According to DD-PBE0 on HSE06 geometries, Cl on O's site next to Hf on Zr's site in monoclinic ZrO2 (space group P21/c) (charge 0, spin 1/2, on the O site with 3 Zr at a mean 2.09 Å, about C1 symmetry, nucleus: Zr with 7 O at 2.06 to 2.30 Å, 3.3 Å from the atom with the most spin) (remark: hardly checked against measurements for such a metal; the orbital term is left out, and may be large; the isotropic part lacks core polarization) has an axial hyperfine parameter b of ⁹¹Zr (defined by A∥ = a + 2b) of -0.71 MHz.